Crystal	Symmetry	Case	Theory	Remark	ΔE_sub [eV]
Ba3 O9 Sr1 Ta2	P-3m1, No. 164	hydrogen substitutional on oxygen (H_O) (6-fold site), 1 of 27 replaced	LDA	doubtful: it includes the strain energy of another functional's geometry	5.46
Ag2 Ga1 S4 Sc1	I-4, No. 82	lead substitutional on gallium (Pb_Ga), 1 of 5 replaced	MACE-MPA-0 (machine-learned potential)	-	1.35
Al3 Ga1 In4 Sb8	R3m, No. 160	silicon substitutional on indium (Si_In) (site 1 of 2), 1 of 8 replaced	GAM	doubtful: it includes the strain energy of another functional's geometry	0.95
Fe4 P4 Ti3	Immm, No. 71	molybdenum substitutional on titanium (Mo_Ti) (6-fold site), 1 of 9 replaced	HSE06	-	1.34
stannite Cu2CdSnS4	I-42m	V substituting for Sn, 1 in 4	SevenNet-l3i5+D3(BJ) (machine-learned potential)	-	-0.48
Al1 Co1 Ti1	I4mm, No. 107	niobium substitutional on titanium (Nb_Ti), 1 of 9 replaced	PET-MAD-S 1.6 (machine-learned potential)	-	0.32
Cu2 Ge1 K2 S4	P2/c, No. 13	cesium substitutional on potassium (Cs_K) (site 2 of 2), 1 of 8 replaced	PBEsol	-	0.07
BaCd2	Imma	Rb substituting for Ba, 1 in 8	HSE06	-	1.12
As1 Ga5 In2 P6	P1, No. 1	lead substitutional on indium (Pb_In) (next to 2 As and 2 P), 1 of 4 replaced	HSE06	-	1.96
Ni4 Ti3	R-3, No. 148	rhodium substitutional on nickel (Rh_Ni) (14-fold site), 1 of 16 replaced	r²SCAN	-	-1.03
Al1 Fe1 Mn1 Nb1	F-43m, No. 216	tantalum substitutional on niobium (Ta_Nb), 1 of 8 replaced	MACE-MPA-0 (machine-learned potential)	-	-0.22
Al2 As5 B4 P1	Cm, No. 8	silicon substitutional on arsenic (Si_As) (site 3 of 5), 1 of 15 replaced	rSCAN	doubtful: it includes the strain energy of another functional's geometry	0.56